tetragonal silver thiogallate was studied in DFT-LDA, where its lowest zone-center optical phonon frequency (negative if imaginary) equals 36.08 cm-1.
Within PET-OMAD-S (machine-learned potential), B11 TiCu (+3% shear strain between [100] and [001]) is found to have a lowest zone-center optical phonon frequency (negative if imaginary) of 170.2 cm-1.